First-principles data

At the r2SCAN meta-GGA level, Cu$_3$Li$_4$Mn$_3$O$_{16}$Sn$_2$ in C2/m shows a modulus of rigidity (G) of 61 GPa and a Young's modulus E of 157 GPa.
According to r2SCAN meta-GGA, Ti4WC5 in I4/m has a modulus of rigidity (G) of 221 GPa and a Young's modulus E of 529 GPa.
At the r²SCAN+rVV10 level, chalcopyrite AlAs$_2$Ga shows a modulus of rigidity (G) of 46 GPa and a Young's modulus E of 115 GPa.
According to r²SCAN+rVV10, dysprosium selenide (Dy$_5$Se$_7$) in C2/m has a modulus of rigidity (G) of 37 GPa and a Young's modulus E of 95 GPa.
According to r2SCAN meta-GGA, GeLa$_2$Ni$_4$P$_3$ in P4mm has a modulus of rigidity (G) of 67 GPa and a Young's modulus E of 166 GPa.
According to r2SCAN meta-GGA, Nb8Rh in R-3 has a modulus of rigidity (G) of 46 GPa and a Young's modulus E of 129 GPa.
At the r2SCAN meta-GGA level, CuAl2S4 in Fd-3m shows a modulus of rigidity (G) of 35 GPa and a Young's modulus E of 94 GPa.
At the r²SCAN+rVV10 level, scandium telluride (Sc$_5$Te$_2$) in C2/m shows a modulus of rigidity (G) of 41 GPa and a Young's modulus E of 102 GPa.
At the r2SCAN meta-GGA level, C$_2$Hf$_4$O in C2/m shows a modulus of rigidity (G) of 121 GPa and a Young's modulus E of 300 GPa.
According to r²SCAN+rVV10, L10 PtZn in P4/mmm has a modulus of rigidity (G) of 76 GPa and a Young's modulus E of 203 GPa.
At the r2SCAN meta-GGA level, BOYS in R$\bar{3}$ shows a modulus of rigidity (G) of 40 GPa and a Young's modulus E of 99 GPa.
At the r2SCAN meta-GGA level, intermetallic Y$_2$RhGa in P2$_1$/m shows a modulus of rigidity (G) of 16 GPa and a Young's modulus E of 46 GPa.
At the r2SCAN meta-GGA level, zinc vanadium oxide (Zn$_2$VO$_4$) in Imma shows a modulus of rigidity (G) of 61 GPa and a Young's modulus E of 166 GPa.
At the r2SCAN meta-GGA level, intermetallic CaAg in Cmcm shows a modulus of rigidity (G) of 15 GPa and a Young's modulus E of 40 GPa.
At the r²SCAN+D4 level, AgAlP2Se6 in C2 shows a modulus of rigidity (G) of 16 GPa and a Young's modulus E of 41 GPa.
At the r2SCAN meta-GGA level, intermetallic TiNb in Cmmm shows a modulus of rigidity (G) of 33 GPa and a Young's modulus E of 91 GPa. Measurements on Ti0.5Nb0.5 (alloy, β, Im-3m) find a Young's modulus of 85 GPa (polycrystal, annealed 800 C, water quenched).
According to r²SCAN+rVV10, lanthanum tin oxide (La$_2$SnO) in Cmcm has a modulus of rigidity (G) of 32 GPa and a Young's modulus E of 83 GPa.
According to r²SCAN+U, gadolinium molybdenum oxide (Gd$_2$Mo$_4$O$_{15}$) in P2$_1$/c has a modulus of rigidity (G) of 26 GPa and a Young's modulus E of 66 GPa.
At the r2SCAN meta-GGA level, intermetallic YAu in Cmcm shows a modulus of rigidity (G) of 16 GPa and a Young's modulus E of 47 GPa.
According to r²SCAN+rVV10, CsNa2AuS2 in Pnnm has a modulus of rigidity (G) of 9 GPa and a Young's modulus E of 25 GPa.
According to r²SCAN+rVV10, GaGeNaS$_4$ in P2$_1$/c has a modulus of rigidity (G) of 7 GPa and a Young's modulus E of 18 GPa.
At the r2SCAN meta-GGA level, tantalum cobalt aluminum carbide (Ta$_3$CoAl$_2$C) in Fd$\bar{3}$m shows a modulus of rigidity (G) of 169 GPa and a Young's modulus E of 407 GPa.
According to r²SCAN+rVV10, rhenium aluminum germanide (ReAlGe) in I4mm has a modulus of rigidity (G) of 168 GPa and a Young's modulus E of 398 GPa.
According to r2SCAN meta-GGA, intermetallic Ti$_8$Mo$_2$Rh in C2/m has a modulus of rigidity (G) of 55 GPa and a Young's modulus E of 148 GPa.
According to r2SCAN meta-GGA, cesium scandium selenide (Cs$_3$ScSe$_3$) in P2$_1$/c has a modulus of rigidity (G) of 6 GPa and a Young's modulus E of 15 GPa.
According to r²SCAN+rVV10, intermetallic Sc$_2$MgHf in Pmm2 has a modulus of rigidity (G) of 27 GPa and a Young's modulus E of 72 GPa.
At the DFT (PBEsol) level, Mo$_{24}$PSi$_7$ in Im$\bar{3}$ shows a modulus of rigidity (G) of 136 GPa and a Young's modulus E of 349 GPa.
At the r2SCAN meta-GGA level, intermetallic MoPd$_3$Pt$_3$ in P6$_3$/m shows a modulus of rigidity (G) of 78 GPa and a Young's modulus E of 212 GPa.
At the r2SCAN meta-GGA level, Ge$_2$N$_6$Sr$_5$ in C2/c shows a modulus of rigidity (G) of 36 GPa and a Young's modulus E of 94 GPa.
At the r2SCAN meta-GGA level, intermetallic TaMo$_4$ in I4/m shows a modulus of rigidity (G) of 118 GPa and a Young's modulus E of 308 GPa.
According to r²SCAN+rVV10, intermetallic Pd$_4$Ag$_7$Au in P$\bar{1}$ has a modulus of rigidity (G) of 43 GPa and a Young's modulus E of 118 GPa.
At the r²SCAN+rVV10 level, copper nickel sulfide (CuNiS$_2$) in Cmc2$_1$ shows a modulus of rigidity (G) of 19 GPa and a Young's modulus E of 53 GPa.